Crystal, Symmetry, System, Theory, Remark, Result
HfZr4NbN6, "P3m1, No. 156", -, rMS-RPBEl, -, N(E) within ~0.4 eV of E_F 0.335 states/eV per atom
Ni3AuSb8, "R-3, No. 148", "neutral Sb_Au defect, supercell size: 48 atoms, reference: pure elements", AM05, doubtful: it includes the strain energy of another functional's geometry, energy of formation 0.54 eV